According to HISS, La₃BiTe₂ (C2/m, monoclinic) has a calculated band gap of 0.00 eV. At the HSE06 level, Ta₂Ge (I4/mcm, tetragonal) shows a calculated band gap of 0.00 eV. When Ta2Ge (phase not stated) is measured, the band gap is 0 eV (a metal, no gap). According to HSE06, the (100) face of AgCuAl₂S₄ (I-42m, tetragonal) (8.0 Å film) has a calculated band gap of 1.85 eV. At the vdW-DF3-opt2 level, Ba2PtCu (R3m) shows a calculated band gap of 0.00 eV. According to HSE06, the (100) face of NbWMo₂ (Immm, orthorhombic) (6.3 Å film) has a calculated band gap of 0.00 eV. At the MGGAC level, SnPb5S3Te2Se (Cm) shows a calculated band gap of 0.89 eV. At the HSE06 level, the (11-20) face of Hf₂PbC MAX phase (8.3 Å film) shows a calculated band gap of 0.00 eV. At the LDA level, Pt₂Se₃S (P2/m, monoclinic) (remark: doubtful: the gap is so narrow that the bands may be crossed or inverted) shows a calculated band gap of 0.11 eV. According to PBEsol, Ca2PtO4 (Pbam) has a calculated band gap of 0.97 eV. According to optB88-vdW, the (110) face of PtCuAl (F-43m, cubic) (4.1 Å film) has a calculated band gap of 0.00 eV. According to HISS, the (100) face of CdS (P4₂/mnm, tetragonal) (10.6 Å film) has a calculated band gap of 2.93 eV. Experiment gives bulk CdS (greenockite, P63mc) a band gap of 2.4 eV. At the HSE06 level, TaCoTe₅ (Cmcm, orthorhombic) shows a calculated band gap of 0.00 eV.